Calculations on Ga2Al4P2Sb3As (P1) with DFT-PBEsol yield an E_mix (ref. GaAl2PAs2 and GaAl2PSb2, both Cm) of 5.794 meV atom⁻¹.